Simulation summary

1. reaction Ru(Me-amd)2(CO)2* → Ru(Me-amd)2(CO)* + CO* on Ru(0001) precovered with 4.4 C2H5 per nm², 1.59 nm² cell, Me-amd: N,N'-dimethylacetamidinate: harmonic transition-state theory on rev-vdW-DF2 (remark: this method missed its lab check on clean surfaces' barriers; the barrier may be too high, as the path starts above the reactants' lowest state; the layer rearranges into a higher form than its reference, and a lower one may exist; the search may have missed a lower arrangement of the layer; may be too fast, as any rise to the separated fragments isn't counted) log10 of the probability of reaction per impinging gas molecule at 300 °C, provided the layer does not block it -0.7
2. reaction HI* → H* + I* on Ir(111) precovered with 2.5 Me-amd per nm², 1.61 nm² cell, Me-amd: N,N'-dimethylacetamidinate: harmonic transition-state theory on optB88-vdW//rev-vdW-DF2 (remark: the same calculation in rev-vdW-DF2 missed its lab check on clean surfaces' barriers; any barrier to entering the layer is left out; the saddle is mainly another motion than the bond's breaking) log10 of the probability of reaction per impinging gas molecule at 300 °C, provided the layer does not block it 0.0
3. the reaction NH3* → NH2* + H* on Mo(110) precovered with 1.7 acac per nm², 1.75 nm² cell, acac: acetylacetonate: harmonic transition-state theory on optB88-vdW//rev-vdW-DF2 (remark: the same calculation in rev-vdW-DF2 missed its lab check on clean surfaces' barriers; the search may have missed a lower arrangement of the layer; any barrier to entering the layer is left out) log10 of the probability of reaction per impinging gas molecule at 300 °C, provided the layer does not block it -1.8
4. surface reaction CH3OH* → CH2OH* + H* over Rh(111) at a Me-amd coverage of 2.5 per nm², 1.57 nm² cell, Me-amd: N,N'-dimethylacetamidinate: harmonic transition-state theory on rev-vdW-DF2 (remark: this method missed its lab check on clean surfaces' barriers; any barrier to entering the layer is left out) log10 of the probability of reaction per impinging gas molecule at 300 °C, provided the layer does not block it -3.4